At the DFT (PBEsol) level, AuI2Rb3 (space group I4/mmm) shows a bulk modulus of 11 GPa.

According to HSE06 hybrid DFT, HfZr3Pd2 (space group P4mm) (at 8 GPa) has a calculated energy gap of 0.0 eV.